First-principles data

P42/nmc-phase ZrO2 (tetragonal), in-plane cell vectors of the polar phase's (111) plane scaled by +2% biaxial strain, own orientation of lowest energy
functional: r2SCAN+rVV10
average Bader charge of Zr: 2.69 e
average Bader charge of O: -1.35 e

vacancy-compensated N-doped tetragonal ZrO2 (P42/nmc), with N on 3.12% of anion sites and vacancies on 1.56% of O sites, pseudomorphic to the polar phase's (001) plane biaxially strained by +2%, adopting its own minimum-energy orientation, Zr32O61N2 cell
functional: r2SCAN+rVV10
remark: the tetragonal cell is distorted, and is tetragonal only on average
average Bader charge of Zr: 2.67 e
average Bader charge of O: -1.34 e
average Bader charge of N: -1.71 e